{"compound": "ReVS3Te", "space_group": "P3m1", "method": "DFT (LDA)", "heat of formation [eV atom⁻¹]": -0.67}
{"compound": "La6AsP3", "space_group": "Cm", "method": "DFT-PBEsol", "heat of formation [eV atom⁻¹]": -1.19}
{"compound": "Nb4Mo3Ir", "space_group": "Pmmm", "method": "MACE-MPA-0 (machine-learned potential)", "heat of formation [eV atom⁻¹]": -0.24}
{"compound": "BaSrGe4Sb4", "space_group": "P2/m", "method": "rVV10", "remark": "doubtful: differences from other cells or methods may come from unequal k-meshes, smearings or other settings", "lowest zone-centre optic mode frequency (negative when imaginary) [1/cm]": 39.74}